At the r2SCAN meta-GGA level, rhombohedral CsAsF₆ (caesium hexafluoroarsenate) (space group R-3) shows a root-mean-square displacement of Cs along one axis at 0 K of 0.052 angstrom, a root-mean-square displacement of As along one axis at 0 K of 0.047 angstrom and a root-mean-square displacement of F along one axis at 0 K of 0.078 angstrom.
At the r2SCAN meta-GGA level, Ruddlesden-Popper F₇K₃Zn₂ shows a root-mean-square displacement of K along one axis at 0 K of 0.060 angstrom, a root-mean-square displacement of Zn along one axis at 0 K of 0.041 angstrom and a root-mean-square displacement of F along one axis at 0 K of 0.069 angstrom.
According to r2SCAN+rVV10, monoclinic GaSe (gallium monoselenide) (space group C2/m) has a root-mean-square displacement of Ga along one axis at 0 K of 0.045 angstrom and a root-mean-square displacement of Se along one axis at 0 K of 0.044 angstrom.
At the r2SCAN meta-GGA level, rhombohedral B₂H₈Pu (space group R-3m) shows a root-mean-square displacement of Pu along one axis at 0 K of 0.036 angstrom, a root-mean-square displacement of B along one axis at 0 K of 0.072 angstrom and a root-mean-square displacement of H along one axis at 0 K of 0.147 angstrom.
At the r2SCAN+U level, monoclinic barium cobalt fluoride (Ba₄Co₆F₁₉) (space group C2) shows a root-mean-square displacement of Ba along one axis at 0 K of 0.037 angstrom, a root-mean-square displacement of Co along one axis at 0 K of 0.044 angstrom and a root-mean-square displacement of F along one axis at 0 K of 0.064 angstrom.
At the r2SCAN meta-GGA level, monoclinic lanthanum dysprosium sulfide (LaDy₃S₆) (space group P2₁/m) shows a root-mean-square displacement of La along one axis at 0 K of 0.036 angstrom, a root-mean-square displacement of Dy along one axis at 0 K of 0.035 angstrom and a root-mean-square displacement of S along one axis at 0 K of 0.051 angstrom.
At the r2SCAN meta-GGA level, monoclinic scandium tungsten nitride (ScWN₃) (space group P2₁/m) shows a root-mean-square displacement of Sc along one axis at 0 K of 0.041 angstrom, a root-mean-square displacement of W along one axis at 0 K of 0.027 angstrom and a root-mean-square displacement of N along one axis at 0 K of 0.054 angstrom.
At the r2SCAN meta-GGA level, hexagonal BO₉WY₃ (space group P6₃) shows a root-mean-square displacement of Y along one axis at 0 K of 0.036 angstrom, a root-mean-square displacement of W along one axis at 0 K of 0.027 angstrom, a root-mean-square displacement of B along one axis at 0 K of 0.051 angstrom and a root-mean-square displacement of O along one axis at 0 K of 0.056 angstrom.